First-principles data

BaBr$_{2}$Cl$_{2}$Cs$_{2}$ (I4/mmm)
functional: mBEEF
electron effective mass: 0.47 electron masses

Rb2K3NaF6 (C2)
functional: DFT (PBEsol)
electron effective mass: 0.54 electron masses

BrFeNaO$_{6}$ (P312)
functional: TASK
remark: doubtful
electron effective mass: 5.32 electron masses

ZrTiSe2S4 (Pm)
functional: rVV10
remark: doubtful
electron effective mass: 1.04 electron masses

Ba3Ca2SnS6 (C2)
functional: r2SCAN+rVV10+SOC
electron effective mass: 0.48 electron masses

Li$_{2}$NbO$_{6}$P (R-3)
functional: DFT (PBEsol)
remark: doubtful
electron effective mass: 1.69 electron masses

CaLaO$_{6}$SrTa (Cm)
functional: OFR2
electron effective mass: 0.87 electron masses

ClO$_{4}$Sb$_{2}$Sc (P4/mmm)
functional: SCAN+rVV10
electron effective mass: 0.27 electron masses

Bi$_{2}$CsRbS$_{4}$ (C2)
functional: DFT (PBEsol)
electron effective mass: 0.71 electron masses

CdGeO$_{5}$Sn (C2/c)
functional: r2SCAN+D3(BJ)
electron effective mass: 0.27 electron masses

CuRbS (Cmcm)
functional: DFT (r2SCAN)
electron effective mass: 0.53 electron masses

AlInS$_{3}$ (R3c)
functional: HLE17
electron effective mass: 0.17 electron masses

Br$_{3}$LiPb (P2$_{1}$/m)
functional: optB88-vdW
remark: doubtful
electron effective mass: 0.68 electron masses

Mg$_{2}$OS$_{3}$ (P2$_{1}$)
functional: DFT (r2SCAN)
electron effective mass: 1.19 electron masses

AsBrTe (P3m1)
functional: HLE17
electron effective mass: 0.29 electron masses

Ag2Pb2BrCl5 (Cm)
functional: HSEsol
electron effective mass: 0.74 electron masses

K$_{6}$OPo$_{2}$ (P-3m1)
functional: DFT (PBEsol)
electron effective mass: 0.20 electron masses

GaO$_{6}$SSb (P312)
functional: DFT (LDA)
electron effective mass: 0.65 electron masses

MgSb$_{2}$ (I4$_{1}$22)
functional: optB86b-vdW
remark: doubtful
electron effective mass: 0.17 electron masses

ClLi$_{2}$NaSe (I4mm)
functional: DFT (r2SCAN)
electron effective mass: 0.43 electron masses

As$_{2}$GeMg (Pna2$_{1}$)
functional: DFT (PBEsol)
electron effective mass: 0.08 electron masses

ordered In$_{0.2}$Al$_{0.8}$P (I-4m2)
functional: DFT (PBEsol)
remark: doubtful
electron effective mass: 0.37 electron masses

InMgF3 (Pm-3m)
functional: DFT (PBEsol)
electron effective mass: 0.39 electron masses

BiPS2I2 (Pm)
functional: DFT (r2SCAN)
electron effective mass: 0.36 electron masses

Al$_{5}$As$_{2}$P$_{2}$Sb (I-4m2)
functional: DFT (LDA)
electron effective mass: 0.36 electron masses

Be$_{4}$CdMgTe$_{6}$ (P3m1)
functional: MS0
electron effective mass: 0.43 electron masses

AlGaInN$_{3}$ (P3m1)
functional: DFT (PBEsol)
electron effective mass: 0.13 electron masses

AlIn$_{2}$LaO$_{6}$ (R-3)
functional: TM
electron effective mass: 0.37 electron masses

F$_{6}$In$_{2}$MgZn (Fm-3m)
functional: vdW-DF3-opt1
electron effective mass: 0.43 electron masses

BaO$_{3}$Sr$_{2}$ (P-3m1)
functional: PBEsol+D3(BJ)
electron effective mass: 0.53 electron masses

H$_{6}$IrPbRb (P3m1)
functional: TASK
electron effective mass: 0.79 electron masses

BiO$_{4}$Se$_{2}$Y$_{3}$ (Amm2)
functional: revTPSS
electron effective mass: 0.90 electron masses